First-principles data

the reaction CHNH2* → CNH2* + H* on N-terminated ε-TaN(10-11) by RPBE//rev-vdW-DF2 => barrier height from the adsorbed reactant to the transition state 1.05 eV
bare ruthenium(0001), reaction Hf(MeCp)2Me(OMe) → Hf(MeCp)2(OMe)* + Me* (Hf(MeCp)2Me(OMe) = methoxo(methyl)bis(methylcyclopentadienyl)hafnium) at a full inhibitor layer of trimethoxy(propyl)silane (bound by Si(nPr)(OMe)3 → SiC6H15O3* + ½ H2; 1.9 per nm²), 1.57 nm² periodic slab model by r2SCAN+rVV10 (remark: not checked against measurements; an unconfirmed saddle) => transition-state energy relative to the separated reactants 1.44 eV, activation energy from the adsorbed state 2.25 eV, ΔE‡ shift of the TS level by the inhibitor (inhibited − uninhibited, best site on each) 3.15 eV